Calculated properties

Crystal & Symmetry & System & Theory & Result \\
\hline
NiAl & Pm-3m & in tension along [211], other stresses relaxed & r2SCAN & length of the most stretched Ni–Ni bond at 21.3% tensile strain 3.581 Å; length of the most stretched Ni–Ni bond at 21.9% tensile strain 3.597 Å; length of the most stretched Ni–Ni bond at 22.5% tensile strain 3.610 Å; length of the most stretched Ni–Ni bond at 23.8% tensile strain 3.636 Å; length of the most stretched Ni–Ni bond at 25% tensile strain 3.661 Å \\
nickel silicide (NiSi) & Pnma & MnP-type structure, axes b < a < c, in compression along [010], other stresses relaxed & r2SCAN & length of the most stretched Ni–Ni bond at 5% compressive strain 2.710 Å; length of the most stretched Ni–Ni bond at 6% compressive strain 2.726 Å \\